A substitutional Li impurity at the Si site (Li_Si) in β-carborundum (neutral defect with 3 unpaired electrons) was studied in r2SCAN + T-matrix and Boltzmann transport (remark: this method missed its lab check; leaves out scattering by the defect's spin or reorientation; may not be converged in the phonon mesh; the change in the bonds probably reaches beyond the atoms calculated), where its threshold defect concentration (lowering the lattice thermal conductivity at 300 K by 10%) equals 4.8e+18 cm⁻³ and its threshold defect concentration (lowering the lattice thermal conductivity at 300 K by 50%) equals 8.1e+19 cm⁻³.